DFT results

According to r²SCAN+rVV10//rev-vdW-DF2, the reaction ScCp2Cl* → ScCpCl* + (Cp)* on Al/Sc-terminated Al3Sc(111) precovered with 10.3 H per nm² (2.03 nm² cell) (remark: the same calculation in rev-vdW-DF2 missed its lab check on clean surfaces' barriers; any barrier to entering the layer is left out; DFT didn't follow the whole path) has an E_a,app (from the gas-phase reactant) of -0.01 eV.
According to rev-vdW-DF2, the reaction H2* → 2 H* on Si-terminated C54-TiSi2(111) precovered with 17.6 H per nm² (supercell area of 1.36 nm²) (remark: this method missed its lab check on clean surfaces' barriers; the layer has a lower arrangement that the search missed; the barrier may be too high, as the path starts above the reactants' lowest state; the surface itself rearranges; the layer rearranges into a higher form than its reference, and a lower one may exist; the search may have missed a lower arrangement of the layer; may include a further rebuilding of the surface; DFT didn't follow the whole path) has an E_a,app (from the gas-phase reactant) of 0.51 eV.
At the rev-vdW-DF2 level, the CO2* → CO* + O* step on an Ru(10-15) surface pre-dosed with 8.9 CO per nm² (supercell area of 1.35 nm²) (remark: this method missed its lab check on clean surfaces' barriers; the layer rearranges into a higher form than its reference, and a lower one may exist; the search may have missed a lower arrangement of the layer; any barrier to entering the layer is left out) shows an E_a,app (from the gas-phase reactant) of 0.29 eV.
At the RPBE//rev-vdW-DF2 level, O3* → O2* + O* on Ir(111) with 9.7 × 10¹⁴ O atoms/cm² present beforehand (supercell area of 1.03 nm²) (remark: the layer rearranges into a higher form than its reference, and a lower one may exist; the search may have missed a lower arrangement of the layer; the barrier may be too low, as DFT didn't follow the whole path; any barrier to entering the layer is left out) shows an E_a,app (from the gas-phase reactant) of -0.57 eV.
At the optB88-vdW//rev-vdW-DF2 level, the reaction CH3CH2OH* → CH2CH2OH* + H* on Rh(111) precovered with 1.3 hfac per nm² (1.57 nm² cell, hfac: hexafluoroacetylacetonate) (remark: the same calculation in rev-vdW-DF2 missed its lab check on clean surfaces' barriers; any barrier to entering the layer is left out) shows an E_a,app (from the gas-phase reactant) of -0.54 eV.
At the r²SCAN+rVV10//rev-vdW-DF2 level, the reaction SiH2Cl2* → SiHCl2* + H* on Si-terminated tetragonal WSi2(112) precovered with 9.6 CO per nm² (1.24 nm² cell) (remark: the same calculation in rev-vdW-DF2 missed its lab check on clean surfaces' barriers; the layer has a lower arrangement that the search missed; the surface itself rearranges; counts from the reactant's rearranged layer; the top may be too high, as its layer is in a higher form than the reactant's; the search may have missed a lower arrangement of the layer; may include a further rebuilding of the surface; the layer is metastable; only an estimate, as no saddle converged) shows an E_a,app (from the gas-phase reactant) of 1.38 eV.
According to RPBE//rev-vdW-DF2, the reaction Mo(CH2CHCH2)Cp(CO)2* → Mo(CH2CHCH2)(CO)2* + (Cp)* on Mo(321) precovered with 10.8 O per nm² (supercell area of 1.67 nm²) (remark: the barrier may be far too high, as the path may not begin at the reactant's lowest pose; the layer rearranges into a higher form than its reference, and a lower one may exist; the path may rise further; any barrier to entering the layer is left out; only an estimate, as no saddle converged) has an E_a,app (from the gas-phase reactant) of 3.49 eV.
According to optB88-vdW//rev-vdW-DF2, the reaction Si3H8* → SiH3SiH2* + SiH3* on Si-terminated NbSi2(10-12) precovered with 7.8 CH3O per nm² (1.53 nm² cell) (remark: the same calculation in rev-vdW-DF2 missed its lab check on clean surfaces' barriers; the surface itself rearranges; only an estimate, as no saddle converged) has an E_a,app (from the gas-phase reactant) of 2.06 eV.